Computed values

Within vdW-DF3-opt2, AlKRbF₅ (space group #47) is found to have a ΘD (elastic) of 310.6 K.